| compound | symmetry | case | method | remark | result |
|---|---|---|---|---|---|
| beta-Ga2O3 | No. 12 | Zn_{Ga}–Mg_{Ga}, charge 0, spin 1, on the Ga site with 4 O at a mean 1.84 Å and the Ga site with 6 O at a mean 2.00 Å, about C1 symmetry, nucleus: Mg with 6 O at 2.01 to 2.13 Å, part of the defect, 2.07 Å from the atom with the most spin | HSE | the ground state is unsure; the isotropic part lacks core polarization | smallest-magnitude principal value of the ²⁵Mg hyperfine tensor 0.83 MHz; magnesium-25 hyperfine interaction along the principal axis of second-strongest coupling 1.21 MHz; ²⁵Mg HFC principal component Aii (largest in magnitude) 1.27 MHz |
| diamond cubic Si | - | N_{i}–Sn_{Si}, M_tot = 1 μ_B at q = 0, M_tot = 0 μ_B at q = -1, metastable state at q = 0 | DD-r2SCAN + one-dimensional multiphonon theory with HSE06 coupling | such values missed their lab check badly, and real capture can be far faster | direct nonradiative multiphonon electron capture cross section at T = 300 K, initial charge state 0 3.5e-14 cm² |
| initially bare GaN(10-10), after replacing 1.0 N per nm² by 3 Br each | - | removal of one surface atom as GaBr3(g), 0.99 nm² cell | r2SCAN+rVV10 | not checked against measurements; an upper bound | lowest removal energy found among the sites, with any ligands supplied by the surface 5.49 eV |
| m-HfO2 | - | Si_{Hf}–S_{O}, charge -1, spin 1/2, on the O site with 4 Hf at a mean 2.20 Å, about C1 symmetry, nucleus: Hf with 6 O at 2.03 to 2.21 Å and 1 S at 2.50 Å, 4.33 Å from the atom with the most spin | PBEsol on HSE06 geometries | this charge is never the stable one | spin-up minus spin-down electron count in the atom's Voronoi cell 0.059 electrons |
| aqueous reaction step CH3C(O)OOH + Si(OH)3(Ge(GeH3)3) → CH3COOH + Si(OH)3(OGe(GeH3)3) | - | 1 M undissociated species in pure water, implicit solvent only | ωB97M-V/C-PCM//B3LYP-D4 | checked against only a few measurements | ΔrG(25 °C) -445.6 kJ mol⁻¹ |
| fifth intermediate in the aqueous cleavage of the Si-N bond of SiF2-NH in the ring SiF2NH(SiH2NH) (a cluster model of silicon nitride) by water (helped by H3PO4) | - | 3 further explicit waters, etchant at 1 mol/L, associative path; at this point: adduct | B3LYP-D4/C-PCM | - | Si–N distance to the leaving group 1.988 Å |
| B1 PbSe | - | Ti_{i} defect | HSE | a lower state may be missing; spin-orbit coupling matters here, and is left out; less sure for a partly filled d or f shell; a charge may not be stable; this method missed its lab check | (+3/+4) transition level above the valence band 0.27 eV; (+3/+4) transition level below the conduction band 0.45 eV |
| a-In-Zn-O (cation ratio In:Zn = 1:3) | - | Zn atom (bonded to 4 O at 1.89 to 2.00 Å), pristine, quenched model 5 | r2SCAN with semicore states | such values missed their lab check; a learned potential made the glass | electric quadrupole interaction constant C_Q(⁶⁷Zn) -22.5 MHz |